{"compound": "monoclinic Mg1 Mn1 O2", "space_group": "No. 12", "system": "Fe_Mn, 1 out of 8", "method": "DFT-r2SCAN", "net spin magnetic moment per cell [μB]": 1, "highest spin moment of any atom [μB]": 4.481}
{"compound": "Sn3Si4", "space_group": "R3m", "system": "Al substituting for Sn (site 4 of 6), 16.7% Al", "method": "DFT-PBE", "remark": "doubtful", "net spin magnetic moment per cell [μB]": 0.295, "highest spin moment of any atom [μB]": 0.036}